Simulation summary

formula, method, remark, result
cubic Laves phase YPt2(110)/cubic GeTe(110) interface, r2SCAN+rVV10, this method failed a lab check: work of separation, work of separation (WoS) 2.25 J/m²
P63/mmc MoSe2(0001) on Pnma GeSe(100), r2SCAN+rVV10, -, work of separation (WoS) 0.389 J/m²; minimum atom–atom distance between film and substrate 3.45 Å; potential step due to the interface dipole 0.0285 eV
tetragonal Hf3Te2(001)/α-W(110) interface, r2SCAN+rVV10, -, work of separation (WoS) 1.48 J/m²; minimum atom–atom distance between film and substrate 2.62 Å; contact potential difference Φ(film) − Φ(substrate) -0.842 eV
tetragonal ZrSiS(001)/CuAu-I-type MnPt(001) interface, r2SCAN+rVV10, -, work of separation (WoS) 1.66 J/m²; minimum atom–atom distance between film and substrate 2.30 Å; contact potential difference Φ(film) − Φ(substrate) -0.292 eV
hexagonal Hf3Al3C5(0001)/NaCl-type GdSb(100) interface, r2SCAN+rVV10, -, work of separation (WoS) 1.60 J/m²; minimum atom–atom distance between film and substrate 2.71 Å; contact potential difference Φ(film) − Φ(substrate) -1.14 eV
cubic Mg2Ge(110)/tetragonal CuInS2(110) interface, r2SCAN+rVV10, -, work of separation (WoS) 1.09 J/m²; minimum atom–atom distance between film and substrate 2.33 Å; potential step due to the interface dipole -0.748 eV
tetragonal BaSe3(100)/InSe(0001) [P-6m2] interface, r2SCAN+rVV10, -, work of separation (WoS) 0.275 J/m²; minimum atom–atom distance between film and substrate 3.21 Å; potential step due to the interface dipole 0.136 eV
orthorhombic RuGa2(001)/cubic InP(111)B interface, r2SCAN+rVV10, -, work of separation (WoS) 1.87 J/m²; minimum atom–atom distance between film and substrate 2.41 Å; potential step due to the interface dipole -0.923 eV
cubic ZrB12(110)/bcc Cs(110) interface, r2SCAN+rVV10, -, work of separation (WoS) 1.20 J/m²; minimum atom–atom distance between film and substrate 3.14 Å; contact potential difference Φ(film) − Φ(substrate) 3.02 eV
orthorhombic RuP2(010)/hexagonal ZnO(11-20) interface, r2SCAN+rVV10, -, work of separation (WoS) 1.70 J/m²; minimum atom–atom distance between film and substrate 1.60 Å; potential step due to the interface dipole 0.577 eV
P6/mmm YCo5(10-10) on R-3 CaPdF6(01-12), r2SCAN+rVV10, this method failed a lab check: work of separation, work of separation (WoS) 6.63 J/m²
Pm-3n W(100) on Cmcm MgTi2O5(110), r2SCAN+rVV10, this method failed a lab check: work of separation, work of separation (WoS) 2.11 J/m²